Simulation summary

intermetallic FrK2Ag3Bi2 (R-3m, rhombohedral) was studied in r2SCAN+rVV10, where its electron eff. mass (ab plane) equals 0.19 m_e and its electron m* (∥ c) equals 0.55 m_e. Na3PmCl6 (R3) was studied in r2SCAN+rVV10, where its electron eff. mass (ab plane) equals 3.5 m_e and its electron m* (∥ c) equals 11 m_e. C16H12F2N2O (P-1) was studied in r2SCAN+rVV10, where its effective electron mass along a direction 2° from [010] equals 4.3 m_e and its CB effective mass me* at 17° from the a* direction equals 10 m_e. CsZnScTe2Se (Cmcm, orthorhombic) was studied in r2SCAN+rVV10, where its a-axis electron effective mass equals 0.29 m_e, its electron m* (∥ c) equals 2.2 m_e and its electron effective mass me* along the b direction equals 6.0 m_e. Within r2SCAN+U, MnF3 (C2/c) is found to have a CB effective mass me* at 6° from the a* direction of 0.85 m_e, an effective electron mass at 6° to the c direction of 2.9 m_e and an electron effective mass me* along the b direction of 4.3 m_e. Within DFT (r2SCAN), LaYS3 (P21/m) is found to have an electron effective mass me* along the b direction of 0.40 m_e, an effective electron mass at 7° to the c direction of 0.58 m_e and a CB effective mass me* at 7° from the a* direction of 0.62 m_e. Within r2SCAN+rVV10, CsRbGeS3 (C2/m, monoclinic) is found to have an electron effective mass me* at 16° to [101] of 0.97 m_e, an electron effective mass me* along the b direction of 1.3 m_e and an electron effective mass me* at 6° to [10−1] of 3.4 m_e. Within r2SCAN+rVV10, the barium gallium aluminum sulfide BaGaAlS4 (P4/nbm, tetragonal) is found to have an electron eff. mass (ab plane) of 0.50 m_e and an electron m* (∥ c) of 0.30 m_e. RbZn2AsH2 (Cmcm) was studied in DFT (r2SCAN), where its electron m* (∥ c) equals 0.20 m_e and its a-axis electron effective mass equals 1.2 m_e. CsKPtBi2 (Pmma) was studied in r2SCAN+rVV10, where its electron effective mass me* along the b direction equals 0.11 m_e, its electron m* (∥ c) equals 1.1 m_e and its a-axis electron effective mass equals 1.1 m_e. Within DFT (r2SCAN), BeAm2Si2O7 (P-42_1m, tetragonal) is found to have an electron eff. mass (ab plane) of 0.55 m_e and an electron m* (∥ c) of 0.53 m_e. Within r2SCAN+rVV10, UO2(OH)2 (Cmce, orthorhombic) is found to have an electron m* (∥ c) of 2.9 m_e and an a-axis electron effective mass of 3.0 m_e. Within r2SCAN+rVV10, the potassium copper tantalum selenide K2CuTaSe4 (Fddd, orthorhombic) is found to have an a-axis electron effective mass of 0.99 m_e, an electron effective mass me* along the b direction of 2.0 m_e and an electron m* (∥ c) of 11 m_e. Within r2SCAN+U, SrNiF5 (C2/c) is found to have an electron effective mass me* along the b direction of 2.8 m_e. Within r2SCAN+rVV10, KHgSbS3 (C2/c) is found to have an effective electron mass at 16° to the ab-plane normal of 0.28 m_e, an effective mass of electrons at an angle of 16° to the crystallographic a axis of 0.86 m_e and an electron effective mass me* along the b direction of 3.0 m_e. Within DFT (r2SCAN), the sodium calcium protactinium oxide Na3Ca2PaO6 (C2/m, monoclinic) is found to have an electron effective mass me* at 7° to [10−1] of 20 m_e, an electron effective mass me* along the b direction of 22 m_e and an electron effective mass me* at 8° to [101] of 35 m_e.